Simulation summary

formula & symmetry & case & method & remark & result \\
\hline
4H-SiC & - & iron-for-carbon substitution, 4H host, 1×10²⁰ cm⁻³ of Fe shifted off k-type C sites, each with q = +2 and 2 unpaired e⁻, scattering by free electrons and holes ignored, orientation-averaged & HSE06 (partly with r2SCAN force constants) + T-matrix and Boltzmann transport & the same calculation in r2SCAN missed its lab check on dopants that give free carriers; leaves out scattering by the defect's spin or reorientation; may not be converged in the phonon mesh; from a small supercell, whose images affect the defect strongly & lattice thermal conductivity at 300 K (with only the defect's mass change) 252 W/(m K) \\
β-Ga2O3 & C2/m & vacancy on Ga's site, tetrahedral Ga site, charge -3, no free-carrier scattering, averaged over directions & HSE06 (partly with r2SCAN force constants) + T-matrix and Boltzmann transport & the same calculation in r2SCAN missed its lab check on dopants that give free carriers; the defect's scattering is probably a little low; the change in the bonds probably reaches beyond the atoms calculated; a lower structure may have been missed; this charge state may not be the stable one & lattice thermal conductivity at 300 K (1e17 defects/cm³) 16.2 W/(m K); lattice thermal conductivity at 300 K (1e18 defects/cm³) 16.2 W/(m K); lattice thermal conductivity at 300 K (1e19 defects/cm³) 15.5 W/(m K); lattice thermal conductivity at 300 K (1e20 defects/cm³) 11.9 W/(m K); lattice thermal conductivity at 300 K (1e21 defects/cm³) 5.75 W/(m K) \\
wurtzite InN & P6₃mc & arsenic-for-indium substitution, q = +2, without phonon-carrier scattering, orientational average & HSE06 (partly with r2SCAN force constants) + T-matrix and Boltzmann transport & the same calculation in r2SCAN missed its lab check on dopants that give free carriers; the defect's scattering is probably a little low & lattice thermal conductivity at 300 K (1e17 defects/cm³) 132 W/(m K); lattice thermal conductivity at 300 K (1e18 defects/cm³) 129 W/(m K); lattice thermal conductivity at 300 K (1e19 defects/cm³) 112 W/(m K); lattice thermal conductivity at 300 K (1e20 defects/cm³) 69.3 W/(m K); lattice thermal conductivity at 300 K (1e21 defects/cm³) 30.4 W/(m K) \\
ZnInGaO₄ & R3m & hydrogen-for-oxygen substitution, defects of charge +1 on oxygen sites surrounded by 1 Ga and 3 Zn, ordered structural model, phonon scattering by carriers ignored, mean over crystal directions & r2SCAN + T-matrix and Boltzmann transport & this method missed its lab check on dopants that give free carriers; the defect's scattering is probably a little low; the real, disordered material conducts heat much less well & lattice thermal conductivity at 300 K (1e17 defects/cm³) 24.8 W/(m K); lattice thermal conductivity at 300 K (1e18 defects/cm³) 24.7 W/(m K); lattice thermal conductivity at 300 K (1e19 defects/cm³) 24.0 W/(m K); lattice thermal conductivity at 300 K (1e20 defects/cm³) 20.4 W/(m K); lattice thermal conductivity at 300 K (1e21 defects/cm³) 13.5 W/(m K) \\
cubic BAs & F-43m & F on As's site, charge +1, 1 unpaired electron, F relaxed off the site, no free-carrier scattering, 1e20 defects/cm³ & HSE06 (partly with r2SCAN force constants) + T-matrix and Boltzmann transport & the same calculation in r2SCAN missed its lab check on dopants that give free carriers; leaves out scattering by the defect's spin or reorientation; from a small supercell, whose images affect the defect strongly & lattice thermal conductivity at 300 K (with only the defect's mass change) 253 W/(m K); lattice thermal conductivity at 300 K (with only the defect's force-constant change) 89.1 W/(m K) \\
wurtzite AlN & P6₃mc & oxygen at an interstitial site, charge state -2, free-carrier scattering neglected, defect concentration 1 × 10²⁰ cm⁻³, directionally averaged & PBEsol (partly with r2SCAN force constants) + T-matrix and Boltzmann transport & the same calculation in r2SCAN missed its lab check on dopants that give free carriers; the defect's scattering is probably a little low & lattice thermal conductivity at 300 K (with only the defect's force-constant change, as if it had no mass) 105 W/(m K) \\
wurtzite GaN & P6₃mc & arsenic-for-gallium substitution, N_defect = 1e20 cm^-3, charge state +2, free-carrier scattering omitted & PBEsol (partly with r2SCAN force constants) + T-matrix and Boltzmann transport & the same calculation in r2SCAN missed its lab check on dopants that give free carriers; the defect's scattering is probably a little low & lattice thermal conductivity at 300 K (perpendicular to c) 171 W/(m K); lattice thermal conductivity at 300 K (along c) 163 W/(m K) \\
zinc-blende GaAs & F-43m & Fe on Ga's site, neutral, 5 unpaired electrons, 1e20 defects/cm³ & r2SCAN + T-matrix and Boltzmann transport & this method missed its lab check; leaves out scattering by the defect's spin or reorientation; the change in the bonds probably reaches beyond the atoms calculated & lattice thermal conductivity at 300 K (free paths limited by boundaries to 20 nm) 6.68 W/(m K); lattice thermal conductivity at 300 K (free paths limited by boundaries to 100 nm) 14.5 W/(m K); lattice thermal conductivity at 300 K (free paths limited by boundaries to 1000 nm) 26.3 W/(m K) \\